{"formula": "Ni3N4", "sg": "Fd-3m", "case": "constrained to the Ni3O4 lattice", "xc": "DFT-PBEsol", "mean distance to the nearest neighbour [Å]": 1.873, "mean distance from the N site to its 4 nearest neighbours [Å]": 1.916}
{"formula": "HfZrSe4", "sg": "P-3m1", "case": "[1-100]–[11-20] shear strain: +1.2%", "xc": "PBE+D3(BJ)", "mean distance to the nearest neighbour [Å]": 2.671, "shortest distance from Zr to its first shell of neighbours [Å]": 2.679, "longest distance from Zr to its first shell of neighbours [Å]": 2.688}
{"formula": "Ca2SnO4", "sg": "Pbam", "case": "+1.2% shear strain between [100] and [010]", "xc": "DFT-PBEsol", "mean distance to the nearest neighbour [Å]": 2.157, "shortest distance from Ca to its first shell of neighbours [Å]": 2.335, "longest distance from Ca to its first shell of neighbours [Å]": 2.776}
{"formula": "SrSnO3", "sg": "I4/mcm", "case": "constrained to the SrTiO3 lattice", "xc": "DFT-PBE", "mean distance to the nearest neighbour [Å]": 2.095, "mean distance from the Sn site to its 6 nearest neighbours [Å]": 2.004}
{"formula": "In2GaN3", "sg": "P3m1", "case": "[1-100]–[0001] shear strain: +3%", "xc": "DFT (LDA)", "mean distance to the nearest neighbour [Å]": 2.026, "shortest distance from In to its first shell of neighbours [Å]": 2.098, "longest distance from In to its first shell of neighbours [Å]": 2.158}
{"formula": "GeSe", "case": "2D form, +1.6% in-plane uniaxial strain perpendicular to the shortest lattice vector", "xc": "DFT-PBE", "mean distance to the nearest neighbour [Å]": 2.565, "height between the outermost atoms [Å]": 1.436, "shortest distance from Se to its first shell of neighbours [Å]": 2.565, "longest distance from Se to its first shell of neighbours [Å]": 2.582, "transverse strain in the plane [%]": -0.307}
{"formula": "Ta3Nb3Ga2", "sg": "Pmm2", "case": "-3% uniaxial strain along [100], other dimensions held", "xc": "DFT-PBEsol", "mean distance to the nearest neighbour [Å]": 2.568, "shortest distance from Nb to its first shell of neighbours [Å]": 2.435, "longest distance from Nb to its first shell of neighbours [Å]": 3.162}
{"formula": "TiIr2NbO8", "sg": "Cmmm", "case": "constrained to the TiV2NbO8 lattice", "xc": "DFT-PBE", "mean distance to the nearest neighbour [Å]": 1.972, "mean distance from the Ir site to its 6 nearest neighbours [Å]": 1.991}
{"formula": "SnGe2Se3", "sg": "Cm", "case": "(001) biaxial strain, ε∥ = +1.6%, ε⊥ = 0", "xc": "DFT-PBE", "mean distance to the nearest neighbour [Å]": 2.689, "shortest distance from Se to its first shell of neighbours [Å]": 2.615, "longest distance from Se to its first shell of neighbours [Å]": 3.258}
{"formula": "KNbO3", "sg": "Pm-3m", "case": "+0.75% shear strain between [001] and [110]", "xc": "DFT-PBEsol", "mean distance to the nearest neighbour [Å]": 2.155, "shortest distance from K to its first shell of neighbours [Å]": 2.809, "longest distance from K to its first shell of neighbours [Å]": 2.824}
{"formula": "GaAlP2", "sg": "P-4m2", "case": "(001) biaxial strain, ε∥ = +2%, ε⊥ = 0", "xc": "DFT-PBE", "mean distance to the nearest neighbour [Å]": 2.413, "shortest distance from P to its first shell of neighbours [Å]": 2.411, "longest distance from P to its first shell of neighbours [Å]": 2.422}
{"formula": "CsKNO8I", "sg": "I-4m2", "case": "+2.4% axial strain along [110] at fixed cross-section", "xc": "DFT-PBE", "mean distance to the nearest neighbour [Å]": 1.822, "shortest distance from Cs to its first shell of neighbours [Å]": 3.241, "longest distance from Cs to its first shell of neighbours [Å]": 3.488}